First-principles data

When Y4BiSe2 (yttrium bismuth selenide) in Cmcm is calculated with r2SCAN+rVV10, the width of hyperbolic range is 0.00 eV and the mean interband ε2 from 800 to 2500 nm is 29.
When CdGaAsS in R3m is calculated with DFT (r2SCAN), the nearest neighbours (Ga–S) is 2.33 Å, the nearest neighbours (Ga–As) is 2.46 Å and the nearest neighbours (Cd–S) is 2.56 Å.
We ran r2SCAN+U on FrCrVF6 in Imma and found that its sizes of spin moments (with spin-orbit coupling, Cr) is 2.51 μB, its sizes of spin moments (with spin-orbit coupling, V) is 2.19 μB and its net spin moment (with spin-orbit coupling) is 6.00 μB per formula unit.
We ran r2SCAN+rVV10 on HfNbSe4 (hafnium niobium selenide) in P2/m and found that its interband ε2 (3 eV) is 3.6 and its interband ε2 (5 eV) is 8.7.
When Y3ScC2Te2 in P3m1 is calculated with DFT (r2SCAN), the absorption of a small sphere in water (400 to 700 nm) is 13 μm²/μm³ and the absorption of a small sphere in water (700 to 1350 nm) is 3.6 μm²/μm³.
We ran r2SCAN+rVV10 on La6As3P2S in C2/m and found that its width of hyperbolic range is 0.00 eV and its mean interband ε2 from 800 to 2500 nm is 1.1.
When KLi2AsO4 in I-42m is calculated with DFT (r2SCAN), the electron mass (in the ab plane) is 0.59 m_e and the electron mass (along c) is 0.49 m_e.
We ran DFT (r2SCAN) on ScNbGe (scandium niobium germanide) in I4/mmm and found that its formation energy is -0.70 eV/atom.
When CuPdRhSe4 (copper palladium rhodium selenide) in Imma is calculated with DFT (r2SCAN), the nearest neighbours (Cu–Se) is 2.41 Å, the nearest neighbours (Rh–Se) is 2.48 Å and the nearest neighbours (Pd–Se) is 2.52 Å.
We ran DFT (r2SCAN) on Zr3FeB7 in Cmcm and found that its field gradient Vzz (Fe) is -1.12 ×10²¹ V/m² and its field gradient's asymmetry (Fe) is 0.65.
When Sr2CaPd3Pt6 in R-3m is calculated with DFT (r2SCAN), the bulk modulus is 140 GPa.
When LaMgCdGe2 (lanthanum magnesium cadmium germanide) in I-4m2 is calculated with DFT (r2SCAN), the field gradient Vzz (La) is 5.65 ×10²¹ V/m², the field gradient's asymmetry (La) is 0.00, the quadrupole coupling size (La) is 28.1 MHz, the highest NQR line (La) is 6.03 MHz, the field gradient Vzz (Mg) is -0.34 ×10²¹ V/m² and the field gradient's asymmetry (Mg) is 0.00.
When BaAg6Ga2 in P4/mmm is calculated with DFT (r2SCAN), the nearest neighbours (Ga–Ga) is 2.61 Å, the nearest neighbours (Ag–Ga) is 2.70 Å, the nearest neighbours (Ag–Ag) is 2.85 Å and the nearest neighbours (Ba–Ag) is 3.50 Å.
When the 119Sn nuclear gamma resonance (NGR) spectrum of intermetallic Mg14CrSn in Amm2 is calculated with DFT (r2SCAN), the isomer shift against CaSnO3 or SnO2 (Sn) is 2.18 mm/s, the quadrupole splitting (Sn) is -0.32 mm/s, the field gradient Vzz (Sn) is 3.78 ×10²¹ V/m² and the field gradient's asymmetry (Sn) is 0.29.
When Cs2Co2PdSe4 (cesium cobalt palladium selenide) in Fmmm is calculated with r2SCAN+rVV10, the electron effective mass is 1.40 m_e.
We ran r2SCAN shifted to the HSE06 gap on KTlBe2F8 (potassium thallium beryllium fluoride) in C2/m and found that its refractive index at long wavelengths is 1.42, its electronic permittivity is 2.03, its refractive index at 589 nm is 1.43, its birefringence at long wavelengths is 0.022, its birefringence at 589 nm is 0.024 and its Abbe number is 57.
We ran DFT (r2SCAN) on intermetallic Pd5Au6In in Cmmm and found that its states at the Fermi level per eV per atom of its element (Pd 4d) is 0.41, its states at the Fermi level per eV per atom of its element (Au 5d) is 0.13, its states at the Fermi level per eV per atom of its element (In 5s) is 0.12 and its states at the Fermi level per eV per atom of its element (In 5p) is 0.35.
When CsBa2BiO5 (cesium barium bismuth oxide) in Immm is calculated with DFT (r2SCAN), the electrons per atom (filled shells, Bi 6p) is 1.1, the band centre from the valence band top (filled shells, Bi 6p) is -3.28 eV, the electrons per atom (filled shells, O 2p) is 5.2 and the band centre from the valence band top (filled shells, O 2p) is -1.21 eV.
We ran DFT (r2SCAN) on intermetallic TiPtZn2 in F-43m and found that its unscreened plasma energy of free electrons is 2.24 eV, its lowest plasmon is 14.43 eV, its plasmonic quality −ε1/ε2 at 633 nm is 0.06, its sunlight absorbed by an opaque piece is 45 %, its daylight through a 10 nm film is 26 % and its mean interband ε2 from 800 to 2500 nm is 23.
We ran r2SCAN+rVV10 on Cs6Au2ClF3 in C2/m and found that its energy above hull is 43 meV/atom, its cohesive energy is 3.27 eV/atom, its density is 5.46 g/cm³ and its formation energy with spin-orbit coupling is -1.900 eV/atom.
When ZnIn2Te3S in P1 is calculated with r2SCAN+rVV10, the electrons per atom (filled shells, Zn 3d) is 10, the band centre from the valence band top (filled shells, Zn 3d) is -6.80 eV, the electrons per atom (filled shells, In 5s) is 1.1, the band centre from the valence band top (filled shells, In 5s) is -6.07 eV, the electrons per atom (filled shells, In 5p) is 1.7 and the electrons per atom (filled shells, Te 5s) is 1.8.
We ran DFT (r2SCAN) on Na3PuS4 (sodium plutonium sulfide) in P2/c and found that its formation energy is -1.45 eV/atom.
We ran DFT (r2SCAN) on In5Ga2Sn4 in P2/m and found that its absorption of a small sphere in water (400 to 700 nm) is 3.6 μm²/μm³ and its absorption of a small sphere in water (700 to 1350 nm) is 0.96 μm²/μm³.
We ran DFT (r2SCAN) on intermetallic MgTi in P4/nmm and found that its quadrupole coupling size (Ti) is 3.83 MHz and its highest NQR line (Ti) is 0.820 MHz.
When Pt7Ag4 in Cm is calculated with DFT (r2SCAN), the states at the Fermi level is 0.86 per eV per atom.
When AcCu2GeSi in I4mm is calculated with DFT (r2SCAN), the interband ε2 (3 eV) is 14 and the interband ε2 (5 eV) is 9.1.
When Tl2NpTa3O12 (thallium neptunium tantalum oxide) in R-3m is calculated with DFT (r2SCAN), the electron density of states mass is 36 m_e, the effective density of conduction states at 300 K is 5.5e+21 per cm³, the distance to the next conduction band is 0.53 eV, the hole mass is 2.1 m_e, the hole density of states mass is 3.9 m_e and the effective density of valence states at 300 K is 1.9e+20 per cm³.
When intermetallic Mn3Al5 in I4/mmm is calculated with DFT (r2SCAN), the shear modulus is 86.1 GPa, the Young's modulus is 200 GPa, the Poisson ratio is 0.16, the density is 4.42 g/cm³, the hydrostatic bulk modulus is 98.4 GPa and the universal anisotropy index is 0.30.
We ran r2SCAN+U on Mn7O12 in Im-3 and found that its magnetisation is 1.53 T and its spin polarisation at Fermi level is 100 %.
We ran DFT (r2SCAN) on intermetallic Ba4Zn3In in I4/mmm and found that its states at the Fermi level is 0.72 per eV per atom.
We ran DFT (r2SCAN) on intermetallic TaRuRh2 in P4/mmm and found that its quadrupole coupling size (Ru) is 20.9 MHz, its highest NQR line (Ru) is 6.28 MHz, its field gradient Vzz (Rh) is -2.12 ×10²¹ V/m² and its field gradient's asymmetry (Rh) is 0.02.
We ran r2SCAN+rVV10 on La5ZnTe4 (lanthanum zinc telluride) in I4/m and found that its wavelength (dip in reflectance) is 510 nm and its reflectance (dip in reflectance) is 17 %.